DFT results

Task: estimate the DFT (r2SCAN) result for ZrTi3N4 (Pm-3m).
Answer: plasma energy 7.6 eV, root mean square Fermi speed 0.73 ×10⁶ m/s, coupling weighted logarithmic mean phonon energy 27 meV, coupling weighted root mean square phonon energy 36 meV, lambda times mean square phonon energy 1200 meV² and phonon energy below which half of lambda lies 24 meV

Task: estimate the DFT (r2SCAN) result for ZrPd2 (No. 139).
Answer: plasma energy 4.5 eV, root mean square Fermi speed 0.48 ×10⁶ m/s, states of both spins at Fermi level 0.58 per eV per atom, electron phonon coupling lambda 0.30, transport electron phonon coupling 0.28 and phonon energy below which half of the transport coupling lies 13 meV

Task: estimate the DFT (r2SCAN) result for Ca3Ni7Zn2 (No. 166).
Answer: plasma energy (a) 2.8 eV and plasma energy (c) 2.5 eV

Q: What does DFT-PBEsol give for ThCr2Si2 (No. 139)?
A: The plasma energy (carriers by spin, each) is 1.7 eV, the states at Fermi level (carriers by spin, each) is 0.53 per eV per atom, the electron phonon coupling lambda (carriers by spin, each) is 0.56 and the transport electron phonon coupling (carriers by spin, each) is 0.57.

Task: estimate the DFT (r2SCAN) result for PdSbTe (No. 198).
Answer: plasma energy 3.7 eV, root mean square Fermi speed 0.54 ×10⁶ m/s, states of both spins at Fermi level 0.43 per eV per atom, electron phonon coupling lambda 0.34, transport electron phonon coupling 0.34 and phonon energy below which half of the transport coupling lies 11 meV

Q: What does DFT-PBEsol give for spinel CuCr2Te4?
A: The plasma energy (carriers by spin, majority) is 1.4 eV, the states at Fermi level (carriers by spin, majority) is 0.37 per eV per atom, the electron phonon coupling lambda (carriers by spin, majority) is 0.64, the transport electron phonon coupling (carriers by spin, majority) is 0.66, the plasma energy (carriers by spin, minority) is 1.5 eV and the states at Fermi level (carriers by spin, minority) is 0.084 per eV per atom.

Task: estimate the PBEsol+SOC result for ordered ZrSb0.5As0.25P0.25 (No. 164).
Answer: plasma energy 2.2 eV, root mean square Fermi speed 0.37 ×10⁶ m/s, states of both spins at Fermi level 0.28 per eV per atom, electron phonon coupling lambda 0.15, transport electron phonon coupling 0.17 and phonon energy below which half of the transport coupling lies 21 meV

Task: estimate the DFT (r2SCAN) result for SrNiSn3 (No. 107).
Answer: plasma energy 4.3 eV, root mean square Fermi speed 0.69 ×10⁶ m/s, coupling weighted logarithmic mean phonon energy 11 meV, coupling weighted root mean square phonon energy 14 meV, lambda times mean square phonon energy 61 meV² and phonon energy below which half of lambda lies 11 meV

Q: What does DFT (r2SCAN) give for Ba2Ga7Sn (No. 115)?
A: The plasma energy is 5.1 eV, the root mean square Fermi speed is 1.00 ×10⁶ m/s, the states of both spins at Fermi level is 0.24 per eV per atom, the electron phonon coupling lambda is 0.39, the transport electron phonon coupling is 0.41 and the phonon energy below which half of the transport coupling lies is 11 meV.

Q: What does PBEsol+SOC give for ordered TiSb0.5P0.5 (No. 194)?
A: The plasma energy (a) is 2.2 eV and the plasma energy (c) is 2.0 eV.

Task: estimate the PBEsol+SOC result for HfNiCuSi2 (No. 119).
Answer: plasma energy 4.4 eV, root mean square Fermi speed 0.61 ×10⁶ m/s, states of both spins at Fermi level 0.27 per eV per atom, electron phonon coupling lambda 0.19, transport electron phonon coupling 0.20 and phonon energy below which half of the transport coupling lies 17 meV

Task: estimate the DFT (r2SCAN) result for ZrAgSn2 (No. 129).
Answer: plasma energy 4.1 eV, root mean square Fermi speed 0.53 ×10⁶ m/s, states of both spins at Fermi level 0.48 per eV per atom, electron phonon coupling lambda 0.44, transport electron phonon coupling 0.45 and phonon energy below which half of the transport coupling lies 16 meV

Q: What does PBEsol+SOC give for Y2Cu2Te (P-6m2)?
A: The plasma energy (a) is 3.7 eV and the plasma energy (c) is 2.2 eV.

Q: What does DFT (r2SCAN) give for Dy3Cu4Ge4 (No. 71)?
A: The plasma energy (a) is 3.9 eV, the plasma energy (b) is 3.1 eV and the plasma energy (c) is 2.6 eV.

Task: estimate the PBEsol+SOC result for Ca3AuIn3Ge2 (No. 189).
Answer: plasma energy 2.9 eV, root mean square Fermi speed 0.62 ×10⁶ m/s, coupling weighted logarithmic mean phonon energy 13 meV, coupling weighted root mean square phonon energy 16 meV, lambda times mean square phonon energy 40 meV² and phonon energy below which half of lambda lies 13 meV

Q: What does PBEsol+SOC give for BaIrAl2 (No. 63)?
A: The plasma energy (a) is 3.8 eV, the plasma energy (b) is 2.0 eV and the plasma energy (c) is 3.5 eV.